Relaxed structures from a DFT study of CH on S's site in free-standing monolayer GaS

They can include metastable forms and reference structures, such as a clean host or a free molecule. Learned potentials proposed many of the starting structures, and made any amorphous part.

A slab (CGa72HS71, net moment 1 μB), relaxed in HSE06:
145
Lattice="21.5908 0 0 -10.7954 18.6982 0 0 0 21" pbc="T T F"
S 3.605 2.075 7.839
S 1.814 5.195 7.831
S 16.182 5.2 7.845
S 0.005 8.32 7.846
S 5.392 17.65 7.847
S 9.003 17.646 7.832
S -8.99 17.655 7.84
S 0.034 2.058 7.887
S 7.202 2.076 7.863
S 10.796 2.077 7.866
S 14.388 2.075 7.855
S 17.974 2.061 7.937
S -1.794 5.218 7.936
S 5.403 5.192 7.863
S 8.997 5.193 7.866
S 12.591 5.194 7.87
S -3.599 8.317 7.855
S 3.603 8.311 7.868
S 7.199 8.31 7.867
S 10.795 8.31 7.869
S 14.392 8.314 7.869
S -5.397 11.427 7.866
S -1.796 11.425 7.866
S 1.804 11.428 7.862
S 5.402 11.425 7.866
S 8.998 11.426 7.868
S 12.596 11.426 7.866
S -7.193 14.54 7.864
S -3.594 14.541 7.861
S 0.004 14.542 7.862
S 3.6 14.539 7.863
S 7.199 14.539 7.868
S 10.8 14.54 7.863
S -5.394 17.657 7.859
S -1.794 17.657 7.861
S 1.803 17.658 7.866
Ga -1.768 3.098 8.801
Ga 3.595 0.002 8.924
Ga 5.392 3.107 8.925
Ga 8.993 3.115 8.933
Ga 12.589 3.114 8.932
Ga 16.148 3.141 8.935
Ga 3.601 6.227 8.925
Ga 7.196 6.231 8.932
Ga 10.789 6.234 8.935
Ga 14.384 6.239 8.93
Ga 0.07 6.262 8.932
Ga 17.949 6.26 8.934
Ga -1.792 9.348 8.927
Ga 5.402 9.349 8.934
Ga -5.399 9.356 8.932
Ga 1.805 9.353 8.927
Ga 8.995 9.35 8.935
Ga 12.59 9.354 8.935
Ga -7.197 12.469 8.933
Ga -3.596 12.467 8.93
Ga 0.005 12.466 8.929
Ga 3.604 12.463 8.931
Ga 7.2 12.463 8.935
Ga 10.797 12.468 8.933
Ga -8.991 15.591 8.926
Ga -5.395 15.583 8.927
Ga -1.797 15.581 8.928
Ga 1.802 15.578 8.93
Ga 5.398 15.575 8.928
Ga 9.003 15.583 8.927
Ga 7.207 18.623 8.934
Ga -3.598 18.695 8.927
Ga 0 18.696 8.93
Ga 3.604 18.693 8.928
Ga 1.855 3.14 8.974
Ga 10.804 18.638 8.975
Ga 3.59 0.005 11.391
Ga 7.195 -0.001 11.388
Ga 0.016 0.175 11.424
Ga 1.656 3.015 11.423
Ga 5.364 3.103 11.388
Ga 8.987 3.114 11.394
Ga 12.594 3.113 11.396
Ga 16.169 3.141 11.385
Ga 0.062 6.248 11.385
Ga 3.582 6.202 11.39
Ga 7.19 6.228 11.393
Ga 10.788 6.233 11.396
Ga 14.386 6.238 11.395
Ga 17.959 6.241 11.384
Ga -1.792 9.344 11.39
Ga 1.803 9.348 11.391
Ga 5.397 9.344 11.395
Ga -5.395 9.352 11.395
Ga 8.993 9.351 11.397
Ga 12.59 9.356 11.396
Ga -7.199 12.475 11.394
Ga -3.597 12.467 11.391
Ga 0.005 12.465 11.39
Ga 3.604 12.463 11.393
Ga 7.201 12.469 11.396
Ga 10.797 12.474 11.393
Ga -9.002 15.618 11.388
Ga -5.397 15.585 11.388
Ga -1.798 15.581 11.39
Ga 1.803 15.578 11.391
Ga 5.401 15.579 11.393
Ga 9.014 15.612 11.392
Ga 7.215 18.637 11.387
Ga 0 18.696 11.391
Ga 3.607 18.694 11.391
Ga -1.6 3.001 11.581
C 0.044 2.052 12.072
S 18.014 2.073 12.345
S -1.784 5.178 12.344
S 3.572 2.075 12.446
S 7.186 2.076 12.449
S 3.595 8.296 12.447
S -7.201 14.553 12.45
S 7.207 14.553 12.45
S -9.006 17.684 12.447
S -5.396 17.659 12.45
S 10.795 2.076 12.457
S 14.401 2.075 12.463
S 1.794 5.159 12.453
S 5.392 5.185 12.45
S 8.993 5.192 12.461
S 12.593 5.193 12.458
S 16.187 5.198 12.473
S -3.593 8.306 12.461
S 0.004 8.312 12.464
S 7.196 8.307 12.461
S 10.795 8.311 12.462
S 14.394 8.313 12.458
S -5.396 11.428 12.457
S -1.796 11.422 12.452
S 1.803 11.425 12.456
S 5.4 11.425 12.459
S 8.999 11.43 12.461
S 12.595 11.431 12.461
S -3.596 14.542 12.455
S 0.003 14.541 12.456
S 3.602 14.541 12.457
S 10.801 14.552 12.452
S -1.797 17.658 12.456
S 1.805 17.66 12.453
S 5.397 17.655 12.466
S 9.024 17.681 12.456
H 0.012 2.071 13.169

A slab (CGa72HS71, charge -1), relaxed in HSE06:
145
Lattice="21.5908 0 0 -10.7954 18.6982 0 0 0 21" pbc="T T F"
S 0 2.077 7.79
S 3.593 2.077 7.825
S 7.197 2.076 7.838
S 10.799 2.077 7.842
S 14.401 2.077 7.847
S 18.001 2.077 7.834
S -1.795 5.186 7.831
S 1.796 5.188 7.825
S 5.395 5.19 7.835
S 8.998 5.192 7.839
S 12.6 5.192 7.845
S 16.201 5.189 7.845
S -3.595 8.304 7.844
S 0.001 8.308 7.833
S 3.599 8.306 7.837
S 7.198 8.308 7.837
S 10.798 8.309 7.84
S 14.398 8.307 7.845
S -5.396 11.424 7.841
S -1.797 11.425 7.837
S 1.801 11.426 7.835
S 5.4 11.426 7.837
S 8.999 11.428 7.839
S 12.597 11.427 7.84
S -7.197 14.544 7.839
S -3.596 14.542 7.836
S 0.003 14.543 7.837
S 3.601 14.543 7.838
S 7.201 14.546 7.842
S 10.797 14.548 7.839
S -8.999 17.664 7.826
S -5.396 17.659 7.832
S -1.796 17.659 7.836
S 1.803 17.659 7.84
S 5.401 17.66 7.839
S 8.999 17.665 7.828
Ga 0 0.025 8.941
Ga 3.587 0.007 8.901
Ga 14.404 -0.002 8.908
Ga 18.008 0.007 8.908
Ga -1.773 3.101 8.948
Ga 1.778 3.103 8.939
Ga 5.376 3.104 8.901
Ga 8.992 3.111 8.904
Ga 12.603 3.111 8.91
Ga 16.221 3.105 8.911
Ga -3.574 6.214 8.908
Ga 0.002 6.216 8.904
Ga 3.579 6.215 8.9
Ga 7.188 6.225 8.9
Ga 10.797 6.229 8.905
Ga 14.408 6.224 8.909
Ga -5.388 9.344 8.908
Ga -1.792 9.342 8.903
Ga 1.796 9.342 8.9
Ga 5.394 9.345 8.9
Ga 8.996 9.35 8.902
Ga 12.599 9.349 8.905
Ga -7.194 12.471 8.905
Ga -3.595 12.465 8.902
Ga 0.002 12.463 8.901
Ga 3.6 12.465 8.901
Ga 7.198 12.471 8.903
Ga 10.798 12.477 8.903
Ga -8.997 15.607 8.903
Ga -5.398 15.588 8.901
Ga -1.798 15.582 8.901
Ga 1.803 15.582 8.903
Ga 5.403 15.588 8.905
Ga 9.002 15.608 8.905
Ga -3.604 18.696 8.901
Ga 0.002 18.696 8.904
Ga 3.579 0.012 11.367
Ga 7.189 -0.001 11.362
Ga 14.406 0 11.369
Ga 18.016 0.01 11.374
Ga 0 0.227 11.41
Ga -1.6 3.001 11.417
Ga 1.603 3.003 11.408
Ga 5.351 3.101 11.362
Ga 8.987 3.11 11.365
Ga 12.607 3.11 11.37
Ga 16.244 3.103 11.372
Ga -3.562 6.196 11.369
Ga 0.003 6.208 11.369
Ga 3.564 6.195 11.361
Ga 7.184 6.223 11.361
Ga 10.797 6.228 11.366
Ga 14.411 6.223 11.37
Ga -5.386 9.342 11.368
Ga -1.793 9.339 11.364
Ga 1.797 9.339 11.361
Ga 5.39 9.341 11.361
Ga 8.995 9.35 11.363
Ga 12.6 9.351 11.366
Ga -7.196 12.477 11.365
Ga -3.596 12.465 11.363
Ga 0.002 12.462 11.362
Ga 3.6 12.465 11.362
Ga 7.2 12.476 11.364
Ga 10.797 12.482 11.363
Ga -9.006 15.63 11.364
Ga -5.401 15.59 11.362
Ga -1.799 15.582 11.362
Ga 1.803 15.582 11.364
Ga 5.405 15.589 11.366
Ga 9.012 15.63 11.366
Ga 0.001 18.696 11.365
C 0.004 2.076 12.117
S 3.564 2.078 12.416
S 7.185 2.077 12.421
S 10.796 2.076 12.429
S 14.409 2.077 12.428
S 18.03 2.077 12.427
S -1.779 5.163 12.424
S 1.786 5.162 12.42
S 5.389 5.187 12.422
S 8.993 5.192 12.426
S 12.599 5.192 12.431
S 16.206 5.188 12.433
S -3.59 8.298 12.425
S 0.003 8.307 12.427
S 3.595 8.297 12.418
S 7.196 8.307 12.424
S 10.796 8.31 12.427
S 14.398 8.308 12.43
S -5.395 11.427 12.427
S -1.797 11.425 12.426
S 1.801 11.424 12.425
S 5.399 11.425 12.424
S 8.999 11.429 12.426
S 12.596 11.43 12.427
S -3.597 14.543 12.426
S 0.001 14.542 12.426
S 3.601 14.541 12.427
S -7.201 14.554 12.422
S 7.207 14.552 12.422
S 10.798 14.554 12.425
S -9.013 17.69 12.417
S -5.398 17.66 12.425
S -1.799 17.658 12.427
S 1.801 17.658 12.43
S 5.402 17.659 12.433
S 9.018 17.688 12.425
H 0.009 2.073 13.21

A slab (CGa72HS71, charge +1), relaxed in rev-vdW-DF2:
145
Lattice="21.6599 0 0 -10.83 18.7581 0 0 0 21" pbc="T T F"
S 0.113 2.019 7.746
S 17.954 2.022 7.793
S 3.615 2.088 7.81
S 7.226 2.081 7.812
S 10.828 2.082 7.812
S 14.433 2.085 7.812
S 1.838 5.214 7.779
S 5.429 5.21 7.809
S 9.026 5.209 7.815
S 12.624 5.212 7.814
S 16.217 5.227 7.775
S -1.799 5.325 7.795
S -3.614 8.343 7.812
S 0.013 8.345 7.803
S 3.622 8.341 7.814
S 7.226 8.336 7.817
S 10.829 8.338 7.816
S 14.433 8.346 7.814
S -5.414 11.466 7.813
S -1.801 11.459 7.814
S 1.812 11.466 7.81
S 5.42 11.46 7.815
S 9.029 11.459 7.816
S 12.637 11.463 7.815
S -7.214 14.586 7.811
S -3.605 14.587 7.813
S 0.004 14.587 7.814
S 3.611 14.582 7.81
S 7.223 14.576 7.814
S 10.838 14.578 7.808
S -9.025 17.71 7.809
S -5.412 17.714 7.806
S -1.8 17.713 7.812
S 1.811 17.714 7.813
S 5.414 17.7 7.802
S 9.038 17.685 7.777
Ga -1.78 3.112 8.003
Ga 5.427 3.124 8.905
Ga 9.022 3.125 8.91
Ga 12.613 3.129 8.907
Ga 16.173 3.184 8.903
Ga 0.114 6.292 8.909
Ga 3.643 6.262 8.903
Ga 7.227 6.254 8.91
Ga 10.816 6.259 8.911
Ga 14.403 6.274 8.902
Ga 17.963 6.286 8.904
Ga -1.795 9.385 8.905
Ga 1.827 9.393 8.905
Ga 5.428 9.381 8.912
Ga 9.025 9.379 8.913
Ga 12.623 9.388 8.911
Ga 16.232 9.397 8.908
Ga -7.221 12.508 8.91
Ga -3.607 12.508 8.907
Ga 0.007 12.506 8.907
Ga 3.618 12.501 8.909
Ga 7.225 12.492 8.912
Ga 10.832 12.498 8.91
Ga -9.016 15.622 8.904
Ga -5.41 15.633 8.905
Ga -1.802 15.63 8.907
Ga 1.808 15.626 8.906
Ga 5.413 15.606 8.904
Ga 9.034 15.598 8.902
Ga 7.243 18.64 8.908
Ga 3.61 18.746 8.904
Ga -7.213 18.754 8.906
Ga -3.609 18.753 8.905
Ga -0.001 18.754 8.906
Ga 1.885 3.18 8.968
Ga 10.823 18.661 8.967
Ga 0.01 0.162 11.416
Ga 1.67 3.037 11.417
Ga 5.399 3.12 11.366
Ga 9.017 3.124 11.371
Ga 12.622 3.128 11.368
Ga 16.207 3.178 11.356
Ga 3.62 6.234 11.368
Ga 0.089 6.27 11.364
Ga 7.221 6.251 11.371
Ga 10.816 6.258 11.372
Ga 14.409 6.27 11.368
Ga 17.985 6.26 11.357
Ga -5.423 9.39 11.369
Ga -1.795 9.379 11.362
Ga 1.824 9.385 11.368
Ga 5.423 9.376 11.373
Ga 9.024 9.38 11.374
Ga 12.624 9.388 11.372
Ga -7.222 12.513 11.371
Ga -3.607 12.506 11.367
Ga 0.007 12.504 11.368
Ga 3.618 12.5 11.37
Ga 7.227 12.5 11.372
Ga 10.831 12.505 11.371
Ga -9.028 15.649 11.365
Ga -5.413 15.633 11.366
Ga -1.802 15.63 11.367
Ga 1.81 15.627 11.367
Ga 5.419 15.612 11.366
Ga 9.046 15.632 11.367
Ga 3.615 18.749 11.361
Ga 7.249 18.673 11.362
Ga -7.216 18.756 11.366
Ga -3.61 18.755 11.366
Ga 0.001 18.755 11.367
Ga -1.576 2.994 12.146
C 0.1 2.026 12.166
S 3.584 2.085 12.435
S 14.454 2.087 12.447
S 18.034 2.057 12.392
S -1.79 5.237 12.392
S -3.605 8.323 12.449
S -9.039 17.738 12.434
S 7.212 2.081 12.456
S 10.832 2.081 12.461
S 1.812 5.178 12.457
S 5.417 5.203 12.461
S 9.023 5.207 12.465
S 12.63 5.211 12.461
S 16.227 5.221 12.48
S 0.009 8.333 12.456
S 3.613 8.324 12.455
S 7.222 8.333 12.467
S 10.83 8.337 12.467
S 14.437 8.341 12.461
S -5.412 11.463 12.462
S -1.801 11.453 12.456
S 1.811 11.461 12.462
S 5.419 11.461 12.465
S 9.029 11.463 12.467
S 12.637 11.467 12.465
S -7.222 14.598 12.456
S -3.607 14.587 12.458
S 0.005 14.587 12.459
S 3.615 14.586 12.462
S 7.232 14.594 12.454
S 10.837 14.592 12.46
S -5.413 17.714 12.458
S -1.801 17.715 12.458
S 1.816 17.717 12.455
S 5.423 17.71 12.454
S 9.057 17.727 12.456
H 0.291 1.913 13.254

A slab (CGa128HS127, charge +1), relaxed in r2SCAN+rVV10:
257
Lattice="28.617 0 0 -14.3085 24.783 0 0 0 21" pbc="T T F"
S 0.107 2.004 7.776
S 24.948 2.007 7.836
S 3.583 2.069 7.835
S 7.161 2.064 7.839
S 10.734 2.064 7.846
S 14.307 2.064 7.847
S 17.879 2.064 7.842
S 21.452 2.066 7.839
S 1.82 5.169 7.806
S 5.381 5.164 7.838
S 8.949 5.163 7.846
S 12.52 5.163 7.849
S 16.09 5.164 7.847
S 19.658 5.167 7.842
S 23.222 5.18 7.802
S -1.784 5.272 7.839
S -3.583 8.27 7.839
S 0.013 8.273 7.831
S 3.59 8.268 7.845
S 7.162 8.263 7.847
S 17.878 8.266 7.846
S 21.452 8.273 7.842
S -5.368 11.365 7.842
S -1.786 11.357 7.844
S 1.796 11.366 7.842
S 5.372 11.362 7.849
S 19.67 11.365 7.847
S -7.154 14.458 7.847
S -3.574 14.456 7.846
S 0.003 14.456 7.847
S 3.582 14.457 7.849
S 17.886 14.457 7.849
S 8.945 17.546 7.849
S 12.522 17.546 7.847
S 16.101 17.549 7.846
S -8.94 17.553 7.846
S -5.363 17.553 7.845
S -1.785 17.553 7.846
S 1.792 17.553 7.848
S 5.368 17.55 7.849
S -10.726 20.647 7.839
S 7.152 20.642 7.841
S 10.732 20.637 7.844
S 14.315 20.638 7.837
S -7.15 20.65 7.842
S -3.573 20.65 7.845
S 0.003 20.65 7.846
S 3.58 20.65 7.847
S -12.52 23.743 7.835
S -8.941 23.749 7.833
S -5.362 23.748 7.842
S -1.786 23.749 7.845
S 1.791 23.749 7.846
S 5.369 23.749 7.843
S 8.939 23.733 7.83
S 12.531 23.72 7.805
S 10.734 8.261 7.851
S 14.306 8.262 7.851
S 8.947 11.359 7.853
S 12.52 11.359 7.853
S 16.095 11.361 7.851
S 7.158 14.455 7.852
S 10.733 14.454 7.853
S 14.309 14.455 7.851
Ga -1.766 3.085 8.028
Ga 10.733 -0.002 8.919
Ga 14.307 -0.002 8.921
Ga 5.383 3.096 8.915
Ga 8.948 3.097 8.921
Ga 12.518 3.098 8.923
Ga 16.087 3.099 8.922
Ga 19.648 3.102 8.917
Ga 23.174 3.157 8.915
Ga 0.115 6.24 8.922
Ga 3.613 6.206 8.915
Ga 7.169 6.199 8.921
Ga 10.733 6.197 8.925
Ga 14.3 6.199 8.925
Ga 17.864 6.205 8.921
Ga 21.422 6.219 8.911
Ga 24.95 6.234 8.915
Ga -1.779 9.302 8.915
Ga 1.812 9.313 8.917
Ga 5.384 9.301 8.924
Ga 8.95 9.295 8.927
Ga 12.518 9.295 8.928
Ga 16.087 9.299 8.926
Ga 19.655 9.308 8.921
Ga 23.235 9.314 8.917
Ga -7.161 12.4 8.922
Ga -3.576 12.397 8.919
Ga 0.007 12.396 8.919
Ga 3.587 12.398 8.923
Ga 7.162 12.392 8.928
Ga 10.734 12.39 8.93
Ga 14.306 12.392 8.928
Ga 17.879 12.397 8.925
Ga -8.944 15.491 8.923
Ga -5.365 15.491 8.921
Ga -1.786 15.491 8.921
Ga 1.793 15.489 8.923
Ga 5.371 15.487 8.926
Ga 8.946 15.483 8.928
Ga 12.522 15.483 8.928
Ga 16.097 15.487 8.926
Ga -10.728 18.584 8.921
Ga -7.151 18.587 8.92
Ga -3.574 18.587 8.921
Ga 0.002 18.586 8.922
Ga 3.579 18.583 8.923
Ga 7.157 18.574 8.924
Ga 10.734 18.568 8.924
Ga 14.313 18.573 8.921
Ga 12.529 21.648 8.914
Ga -12.51 21.671 8.914
Ga -8.937 21.684 8.914
Ga -5.362 21.683 8.918
Ga -1.787 21.683 8.921
Ga 1.789 21.682 8.921
Ga 5.365 21.677 8.919
Ga 8.938 21.655 8.916
Ga 10.751 24.662 8.92
Ga -10.722 24.778 8.915
Ga -7.151 24.779 8.914
Ga 3.573 24.78 8.919
Ga 7.151 24.77 8.914
Ga 1.87 3.15 8.969
Ga 14.304 24.686 8.967
Ga 23.211 3.15 11.343
Ga 24.974 6.205 11.344
Ga 7.158 24.774 11.349
Ga 3.581 -0.002 11.352
Ga 10.732 -0.002 11.357
Ga 14.308 -0.002 11.359
Ga 17.884 -0.002 11.356
Ga 0.012 0.161 11.394
Ga 1.656 3.007 11.395
Ga 5.352 3.092 11.352
Ga 8.939 3.095 11.359
Ga 12.517 3.097 11.361
Ga 16.09 3.099 11.36
Ga 19.66 3.101 11.355
Ga 0.09 6.215 11.352
Ga 3.587 6.176 11.357
Ga 7.161 6.194 11.359
Ga 10.731 6.195 11.363
Ga 14.301 6.198 11.363
Ga 17.867 6.203 11.359
Ga 21.43 6.214 11.354
Ga -1.779 9.295 11.35
Ga 1.808 9.303 11.357
Ga 5.376 9.292 11.362
Ga 8.947 9.293 11.365
Ga 12.518 9.295 11.366
Ga 16.088 9.299 11.364
Ga 19.658 9.306 11.359
Ga 23.242 9.305 11.356
Ga -7.158 12.397 11.36
Ga -3.576 12.394 11.356
Ga 0.007 12.392 11.357
Ga 3.584 12.394 11.361
Ga 7.159 12.39 11.366
Ga 10.733 12.391 11.368
Ga 14.307 12.393 11.366
Ga 17.88 12.397 11.363
Ga -8.944 15.493 11.361
Ga -5.364 15.491 11.359
Ga -1.786 15.49 11.359
Ga 1.793 15.488 11.361
Ga 5.37 15.487 11.364
Ga 8.947 15.486 11.366
Ga 12.522 15.486 11.366
Ga 16.097 15.49 11.364
Ga -10.731 18.592 11.359
Ga -7.152 18.588 11.357
Ga -3.575 18.587 11.358
Ga 0.002 18.586 11.36
Ga 3.58 18.584 11.361
Ga 7.159 18.578 11.362
Ga 10.738 18.579 11.362
Ga 14.313 18.582 11.359
Ga -12.521 21.7 11.351
Ga -8.941 21.686 11.352
Ga -5.364 21.684 11.356
Ga -1.787 21.684 11.358
Ga 1.79 21.683 11.359
Ga 5.368 21.679 11.357
Ga 8.944 21.664 11.355
Ga 12.542 21.686 11.356
Ga 10.76 24.696 11.35
Ga -7.154 24.78 11.352
C 0.097 2.009 12.144
Ga -1.56 2.965 12.135
S 25.027 2.042 12.353
S 3.55 2.066 12.402
S 7.144 2.063 12.425
S 10.728 2.063 12.433
S 14.309 2.064 12.435
S 17.889 2.065 12.432
S 21.476 2.069 12.417
S 1.794 5.128 12.427
S -1.775 5.185 12.352
S 5.368 5.156 12.429
S 8.942 5.159 12.435
S 12.519 5.161 12.438
S 16.094 5.162 12.436
S 19.667 5.165 12.429
S 23.231 5.174 12.449
S -3.574 8.248 12.419
S 3.579 8.248 12.425
S 0.008 8.259 12.427
S 7.156 8.256 12.438
S 10.732 8.258 12.44
S 14.307 8.26 12.44
S 17.882 8.263 12.436
S 21.457 8.266 12.429
S -1.787 11.348 12.427
S -5.363 11.356 12.432
S 1.793 11.357 12.434
S 5.366 11.355 12.437
S 8.945 11.357 12.442
S 12.521 11.358 12.443
S 16.097 11.36 12.44
S 19.673 11.362 12.436
S -7.152 14.457 12.435
S -3.574 14.452 12.432
S 0.002 14.452 12.433
S 3.58 14.455 12.437
S 7.157 14.455 12.441
S 10.734 14.456 12.442
S 14.311 14.458 12.441
S 17.887 14.459 12.438
S -8.942 17.558 12.433
S -5.364 17.553 12.433
S -1.786 17.552 12.434
S 1.792 17.553 12.435
S 5.369 17.553 12.437
S 8.949 17.555 12.439
S 12.525 17.555 12.438
S 16.1 17.557 12.435
S -10.735 20.662 12.425
S -7.154 20.653 12.429
S -3.576 20.652 12.432
S 0.003 20.652 12.434
S 3.583 20.653 12.433
S 7.158 20.65 12.434
S 10.744 20.658 12.423
S 14.316 20.654 12.429
S -1.787 23.749 12.433
S 8.948 23.745 12.425
S -12.534 23.773 12.401
S -8.943 23.75 12.426
S -5.366 23.75 12.429
S 1.794 23.751 12.432
S 5.376 23.754 12.426
S 12.553 23.764 12.426
H 0.292 1.894 13.224

A slab (CGa72HS71, net moment 1 μB), relaxed in rev-vdW-DF2:
145
Lattice="21.6599 0 0 -10.83 18.7581 0 0 0 21" pbc="T T F"
S 3.617 2.081 7.813
S 7.224 2.083 7.837
S 10.83 2.083 7.84
S 14.432 2.08 7.829
S 1.819 5.209 7.816
S 5.419 5.208 7.836
S 9.025 5.21 7.84
S 12.631 5.21 7.842
S 16.236 5.216 7.832
S -3.61 8.346 7.829
S 0.005 8.348 7.821
S 3.615 8.338 7.84
S 7.222 8.336 7.841
S 10.83 8.337 7.842
S 14.439 8.34 7.841
S -5.414 11.464 7.84
S -1.803 11.462 7.839
S 1.809 11.465 7.837
S 5.418 11.461 7.84
S 9.027 11.462 7.84
S 12.635 11.463 7.84
S -7.217 14.587 7.837
S -3.606 14.588 7.835
S 0.002 14.588 7.837
S 3.61 14.586 7.837
S 7.221 14.585 7.84
S 10.834 14.587 7.835
S -9.019 17.712 7.813
S -5.411 17.714 7.831
S -1.801 17.713 7.835
S 1.807 17.714 7.839
S 5.408 17.706 7.821
S 9.033 17.705 7.816
S 0.026 2.069 7.888
S 18.04 2.072 7.914
S -1.799 5.225 7.914
Ga 3.606 0.002 8.921
Ga -1.778 3.111 8.901
Ga 5.407 3.117 8.923
Ga 9.021 3.125 8.931
Ga 12.629 3.124 8.932
Ga 16.208 3.139 8.929
Ga 3.612 6.247 8.926
Ga 0.059 6.279 8.928
Ga 7.217 6.25 8.931
Ga 10.824 6.254 8.933
Ga 14.429 6.259 8.931
Ga 18.02 6.278 8.929
Ga -5.416 9.385 8.931
Ga -1.797 9.379 8.927
Ga 1.811 9.382 8.927
Ga 5.418 9.378 8.933
Ga 9.023 9.38 8.933
Ga 12.631 9.383 8.933
Ga -7.221 12.51 8.931
Ga -3.608 12.508 8.929
Ga 0.004 12.506 8.929
Ga 3.614 12.503 8.93
Ga 7.222 12.503 8.933
Ga 10.83 12.509 8.931
Ga -9.021 15.643 8.923
Ga -5.413 15.634 8.925
Ga -1.804 15.631 8.928
Ga 1.807 15.628 8.929
Ga 5.415 15.625 8.927
Ga 9.031 15.633 8.926
Ga 7.227 18.693 8.928
Ga -3.611 18.755 8.926
Ga -0.001 18.755 8.93
Ga 3.614 18.752 8.927
Ga 1.861 3.143 8.985
Ga 10.844 18.701 8.984
Ga 3.602 0.005 11.386
Ga 7.217 -0.001 11.385
Ga 0.018 0.178 11.438
Ga 1.66 3.021 11.438
Ga 5.38 3.115 11.385
Ga 9.015 3.124 11.391
Ga 12.633 3.124 11.392
Ga 16.228 3.14 11.384
Ga 3.595 6.224 11.387
Ga 7.212 6.248 11.39
Ga 0.053 6.268 11.385
Ga 10.823 6.253 11.393
Ga 14.43 6.258 11.391
Ga 18.029 6.26 11.384
Ga -5.413 9.382 11.392
Ga -1.798 9.376 11.387
Ga 1.81 9.378 11.389
Ga 5.413 9.374 11.392
Ga 9.022 9.381 11.394
Ga 12.631 9.385 11.393
Ga -7.223 12.515 11.391
Ga -3.609 12.508 11.388
Ga 0.004 12.505 11.389
Ga 3.615 12.503 11.391
Ga 7.224 12.509 11.392
Ga 10.83 12.515 11.39
Ga -5.415 15.635 11.385
Ga -1.805 15.632 11.388
Ga 1.808 15.629 11.389
Ga 5.419 15.628 11.389
Ga -9.032 15.668 11.384
Ga 9.043 15.659 11.387
Ga 7.233 18.704 11.385
Ga -0.001 18.756 11.389
Ga 3.616 18.754 11.388
Ga -1.603 3.01 11.481
C 0.034 2.065 12.083
S 18.082 2.082 12.361
S -1.787 5.184 12.361
S 3.585 2.078 12.474
S 7.208 2.083 12.472
S 10.829 2.083 12.48
S 14.446 2.081 12.484
S 1.798 5.177 12.473
S 5.409 5.202 12.477
S 9.021 5.209 12.482
S 12.633 5.209 12.482
S 16.242 5.213 12.483
S -3.604 8.333 12.484
S 0.003 8.341 12.487
S 3.607 8.324 12.473
S 7.219 8.333 12.483
S 10.829 8.337 12.484
S 14.44 8.339 12.482
S -5.414 11.465 12.479
S -1.803 11.46 12.476
S 1.808 11.462 12.48
S 5.417 11.462 12.482
S 9.028 11.466 12.484
S 12.635 11.468 12.482
S -7.225 14.601 12.472
S -3.609 14.589 12.479
S 0.002 14.588 12.48
S 3.613 14.588 12.48
S 7.23 14.599 12.473
S 10.835 14.599 12.476
S -9.032 17.74 12.474
S -5.415 17.716 12.473
S -1.804 17.715 12.479
S 1.809 17.716 12.477
S 5.413 17.711 12.487
S 9.051 17.738 12.473
H -0.013 2.091 13.187
